Within HSE06+D3(BJ), C10H6Tl2F4N4 (space group C2/m) (at 3 GPa) (remark: doubtful) is found to have a hole mass (harmonic mean over directions) of 2.107 m_e.

Fe5Co2Pt2Ni (space group P4mm, tetragonal) (biaxially strained by +2.4% in the (100) plane) was studied in SevenNet-l3i5 (machine-learned potential), where its volume equals 12.6 Å³ per atom.

Within AM05, MnPtCu2 (space group I4/mmm, tetragonal) (↑↑↓ spin order) is found to have a density of states within about 0.4 eV of the Fermi level of 0.491 states/eV per atom, a spin polarisation near the Fermi level of -7.88 %, a largest spin moment on one atom of 3.568 μB and an energy relative to the parallel start of 90.08 meV per Mn atom.

CoCrRhSe4 (space group Cm, monoclinic) (in the unit cell of CoTiRhSe4) was studied in r2SCAN, where its density of states within about 0.2 eV of the Fermi level equals 0.372 states/eV per atom, its spin polarisation near the Fermi level equals 54.81 % and its largest spin moment on one atom equals 3.152 μB.